Calculated properties

We ran MGGAC on orthorhombic W₂TiMoSi₄ (tungsten titanium molybdenum silicide) (Pmm2) and found that its DOS within ~0.4 eV of EF is 0.443 states/eV per atom.
When a Ti dopant on a Pt site (Ti_Pt) in moncheite (PtTe₂) (11.1% Ti-doped) is calculated with r2SCAN, the DOS within ~0.4 eV of EF is 0.356 states/eV per atom.
We ran PBEsol on a neutral Y interstitial in Y8C4Bi (C2/m) (26-atom cell) and found that its DOS within ~0.4 eV of EF is 0.768 states/eV per atom.
When a neutral O interstitial in Si3C (Cmcm) (32-atom cell) is calculated with vdW-DF3-opt1, the DOS within ~0.4 eV of EF is 0.105 states/eV per atom.
When an Al dopant on a Sc site (Al_Sc) in trigonal YSc₂N₃ (yttrium scandium nitride) (P3̄m1) (on 1 of 8 sublattice sites) is calculated with r2SCAN, the DOS within ~0.4 eV of EF is 0.012 states/eV per atom.
We ran BEEF-vdW on tetragonal intermetallic TiPt₉Pd₂ (P4/mmm) and found that its DOS within ~0.4 eV of EF is 1.142 states/eV per atom.
We ran r2SCAN on the neutral Pt vacancy (V_Pt) (next to 2 Ge and 10 Pt) in cubic Pt₇Ge (platinum germanide) (Fm3̄m) (32 atoms/cell) and found that its DOS within ~0.4 eV of EF is 0.878 states/eV per atom.
We ran PBEsol on the neutral Y vacancy (V_Y) (next to 2 C and 1 N) in rhombohedral Y₈C₃N (R3̄m) (24 atoms/cell) and found that its DOS within ~0.4 eV of EF is 0.814 states/eV per atom.
When TiCoSi (P-62m) is calculated with r2SCAN, the DOS within ~0.4 eV of EF is 0.624 states/eV per atom.
We ran mBEEF on a neutral Mo vacancy in WMoGe2Si2 (P4/mmm) (24-atom cell) and found that its DOS within ~0.4 eV of EF is 0.216 states/eV per atom.
When tetragonal Rh₂AgSe₄ (rhodium silver selenide) (I4₁/amd) is calculated with HSE06, the DOS within ~0.4 eV of EF is 0.403 states/eV per atom.
When a neutral Sb-on-Au antisite in Sr2Au2Sb (C2/m) (30-atom cell) is calculated with HSE06, the DOS within ~0.4 eV of EF is 0.319 states/eV per atom.
When Ir8SiO15 (P1) (far pair) is calculated with r2SCAN, the DOS within ~0.4 eV of EF is 0.567 states/eV per atom.
We ran HSE06 on a neutral O interstitial in Pt4CuAl7 (R3m) (48-atom cell) and found that its DOS within ~0.4 eV of EF is 0.320 states/eV per atom.
When tetragonal intermetallic Sc₂ZrCo₃ (P4/mmm) is calculated with HSE06, the DOS within ~0.4 eV of EF is 0.391 states/eV per atom, the spin polarization near EF is 10.49 % and the maximum site-projected spin moment is 1.582 μ_B.
We ran optB88-vdW on Sc substituting for Zr (site 1 of 2) in Zr3Ta4C7 (C2/m) (1 in 9) and found that its DOS within ~0.4 eV of EF is 0.262 states/eV per atom.
When tetragonal intermetallic Ca₂Pt₃CuGa₄ (P4̄m2) is calculated with GAM, the DOS within ~0.4 eV of EF is 0.475 states/eV per atom.
When a Mo dopant on a Pd site (Mo_Pd) (site 2 of 2) in orthorhombic intermetallic Pd₂Al (Pnma) (12.5% Mo-doped) is calculated with HSE06, the DOS within ~0.4 eV of EF is 0.393 states/eV per atom.
We ran vdW-DF3-opt1 on SrAu3Sn2 (C2/m) and found that its DOS within ~0.4 eV of EF is 0.331 states/eV per atom.
When Al substituting for Mg in CaMgGa2 (P4/mmm) (1 in 8) is calculated with PBEsol+SOC, the DOS within ~0.4 eV of EF is 0.346 states/eV per atom.
When a neutral Bi vacancy in Zr6GaBi2 (P-62m) (27-atom cell) is calculated with r²SCAN+SOC, the DOS within ~0.4 eV of EF is 0.628 states/eV per atom.
We ran WC on a neutral Ag antisite on the Pt site (Ag_Pt) in trigonal intermetallic PtPd₂Ag₃ (P3̄m1) (36 atoms/cell) and found that its DOS within ~0.4 eV of EF is 0.627 states/eV per atom.
When orthorhombic intermetallic Ba₂Ga₃Sn₅ (C222) is calculated with PBEsol, the DOS within ~0.4 eV of EF is 0.443 states/eV per atom.
We ran HSE06 on a Sb dopant on a Sn site (Sb_Sn) in tetragonal intermetallic BaPtGaSn₂ (I4mm) (5% Sb-doped) and found that its DOS within ~0.4 eV of EF is 0.302 states/eV per atom.